Computed values

PBE gives a neutral Se-on-Te antisite (site 1 of 2) in Zn3SeTe2 [P3m1] (24-atom cell, from the pure elements) a formation energy E_f of -0.4 eV.
MACE-MPA-0 (machine-learned potential) gives a neutral missing La atom (v_La) in NaLaZr2O6 [#44] (40-atom cell, from the pure elements) a formation energy E_f of 10.4 eV.
PBEsol gives a neutral N-on-C antisite in TiNbCN [P4/mmm] (32-atom cell, from the pure elements) (remark: doubtful) a formation energy E_f of -1.5 eV.
SevenNet-0+D3(BJ) (machine-learned potential) gives a neutral missing In atom (v_In) (next to 4 As) in In2AlAs2Sb [#156] (24-atom cell, from the pure elements) a formation energy E_f of 1.9 eV.
optB86b-vdW predicts that neutral As on the In site (As_In) in In2AlPAs2 [#8] (30-atom cell, from the pure elements) (remark: doubtful: it includes the strain energy of another functional's geometry) has a formation energy E_f of 1.5 eV.
WC predicts that the neutral O interstitial (O_i) in rock-salt zirconium nitride [#225] (32-atom cell, Zr-rich) (remark: doubtful: it includes the strain energy of another functional's geometry) has a formation energy E_f of 0.0 eV.
vdW-DF-C09 predicts that a neutral missing Te atom (v_Te) (site 1 of 2) in IrSeTe [#146] (24-atom cell, from the pure elements) (remark: doubtful: it includes the strain energy of another functional's geometry) has a formation energy E_f of 2.5 eV.
optB88-vdW predicts that a neutral S interstitial in Sb6SSe4Te4 [Cm] (30-atom cell, from the pure elements) (remark: doubtful: it includes the strain energy of another functional's geometry) has a formation energy E_f of 1.1 eV.
PET-OMat-S (machine-learned potential) predicts that the neutral Sc self-interstitial (Sc_i) in Sc2ZnS4 thiospinel (28-atom cell, from the pure elements) has a formation energy E_f of -1.0 eV.
SevenNet-l3i5 (machine-learned potential) predicts that a neutral missing Ag atom (v_Ag) (site 2 of 3) in Ag5CuSn2 [#25] (32-atom cell, from the pure elements) has a formation energy E_f of 0.3 eV.
MACE-MPA-0 (machine-learned potential) gives a neutral missing O atom (v_O) (site 5 of 6) in ordered In0.5Ga1.5O3 [#8] (30-atom cell, from the pure elements) a formation energy E_f of 4.6 eV.
PBE predicts that a neutral Sn vacancy in SnSi3Ge4 [Amm2] (32-atom cell, from the pure elements) (remark: doubtful: it includes the strain energy of another functional's geometry) has a formation energy E_f of 1.2 eV.
PBEsol predicts that a neutral missing O atom (v_O) (site 3 of 3) in indium(III) oxide [#160] (35-atom cell, O-rich) has a formation energy E_f of 3.2 eV.
SevenNet-0+D3(BJ) (machine-learned potential) gives the neutral H interstitial (H_i) in w-boron nitride (36-atom cell, B-rich) a formation energy E_f of 1.4 eV.
PBEsol predicts that a neutral Cu interstitial in La3CuGeSe7 [P63] (24-atom cell, from the pure elements) (remark: doubtful: it includes the strain energy of another functional's geometry) has a formation energy E_f of 1.2 eV.
PET-OMat-S (machine-learned potential) predicts that a neutral missing N atom (v_N) in Al2NP [#156] (36-atom cell, from the pure elements) has a formation energy E_f of 3.3 eV.
PET-OMat-S (machine-learned potential) gives a neutral missing N atom (v_N) in Ga4P3N [#38] (32-atom cell, from the pure elements) a formation energy E_f of 1.6 eV.
SevenNet-l3i5 (machine-learned potential) predicts that a neutral missing Sr atom (v_Sr) in BaSr2Ti3O9 [#123] (30-atom cell, from the pure elements) (remark: doubtful: the cell's symmetry or starting geometry may have kept it from a lower structure) has a formation energy E_f of 8.4 eV.
PBE gives neutral Mg on the Ti site (Mg_Ti) in Mg2TiGeO6 [#146] (40-atom cell, from the pure elements) a formation energy E_f of 6.3 eV.
SevenNet-0 (machine-learned potential) gives a neutral missing Sc atom (v_Sc) in O3-NaScO2 (28-atom cell, from the pure elements) a formation energy E_f of 12.9 eV.
PBE gives a neutral Si-on-Ni antisite in TaNiSi [F-43m] (24-atom cell, from the pure elements) (remark: doubtful: it includes the strain energy of another functional's geometry) a formation energy E_f of 2.6 eV.
PET-OMat-S (machine-learned potential) gives the neutral As self-interstitial (As_i) in Ga4Al2As5Sb [#156] (36-atom cell, from the pure elements) a formation energy E_f of 2.0 eV.
r²SCAN predicts that a neutral missing Zn atom (v_Zn) (site 2 of 3) in MgZn5Se6 [#25] (24-atom cell, from the pure elements) has a formation energy E_f of 3.8 eV.
optB88-vdW predicts that a neutral missing Zr atom (v_Zr) in ordered Hf0.5Zr0.5SeTe [#10] (24-atom cell, from the pure elements) (remark: doubtful: it includes the strain energy of another functional's geometry) has a formation energy E_f of 4.7 eV.